Computed values

We ran PET-OMAD-S (machine-learned potential) on monoclinic Nb₃TaVN₅ (No. 8) ((001) biaxial strain, ε = +2%) and found that its V/N is 10.5 Å³/atom. We ran DFT-PBEsol on orthorhombic Y₂AlInN₄ (No. 65) and found that its calculated direct gap Eg,dir is 0.474 eV. When MgTiAg4 (Cmmm) (-1.5% uniaxial strain along [100]) is calculated with MACE-MPA-0 (machine-learned potential), the strain-induced change in total energy is 1.802 meV per atom and the longitudinal stress in uniaxial tension (+) or compression (−) is -2.138 GPa. We ran r2SCAN-L on hexagonal Pd₂Pb (No. 194) and found that its ΔHf is -0.22 eV atom⁻¹. When orthorhombic CoAgInBi (No. 31) is calculated with TM, the calculated energy gap is 0.00 eV. When trigonal InAl₂B₅N₈ (No. 156) is calculated with optB86b-vdW, the density of states within about 0.4 eV of the Fermi energy is 0.197 states/eV per atom. When Sn3S2Se2Te2 (P3m1) (P3m1 order with 0% unlike pairs) is calculated with HSE06+D3(BJ) (remark: doubtful: it includes the strain energy of another functional's geometry), the energy relative to the P3m1 ordering with 33% unlike pairs is -7.745 meV per atom. When rhombohedral FrCrS₂ (No. 166) (AFM ↑↑↓↓) is calculated with DFT-PBEsol, the total magnetic moment per atom is 0.00 μ_B/atom. We ran DFT-r2SCAN on tetragonal ordered CdSe₀.₂Te₀.₈ (No. 82) and found that its electron band mass is 0.09 m_e. When tetragonal ZnRhSi₂ (No. 129) is calculated with v2-sregTM, the calculated energy gap is 0.00 eV. When rhombohedral Mg₂ZrGeO₆ (No. 146) is calculated with DFT-HSE06, the V/N is 10.5 Å³/atom. We ran DFT-PBEsol on orthorhombic Na₂SnS₂Te (No. 44) and found that its electron band mass is 0.27 m_e.